Formula  Space group  Case  Functional  DFT-PBE atomic volume [Å³ per atom]  Formation energy ΔE$_{f}$ at the Perdew–Burke–Ernzerhof level [eV per atom]  max. atomic moment μ$_{max}$ (PBE) [μB]
Cs3Ag2O4  Cmcm  compare: mixture  DFT-PBE  23.97  -0.775  0.31